At the r²SCAN level, Pd at the Σ11 (113)[1-10] symmetric tilt grain boundary of fcc Ir (solute coverage of one atom per 0.86 nm²) (remark: not checked against measurements) shows a FS segregation energy with the solute staying at the site exposed by cleavage, substitutional site in bulk Ir as zero (negative = bound) of -0.95 eV. At the r²SCAN level, molybdenum at the coincidence interface of iridium (111) with silicon-terminated 3C-SiC(111) (1 solute per 0.77 nm², 4:3 surface unit cell match, twist angle 30°, SiC strain 1.9% and 1.9%) (remark: not checked against measurements; an idealized interface, with no sites tried inside the SiC; the conductor would break within itself first; includes a transfer of charge that parted faces wouldn't have) shows a ΔE_seg (free surface) for a solute moving from a bulk Ir substitutional site onto the SiC fracture surface, negative if bound of 2.62 eV.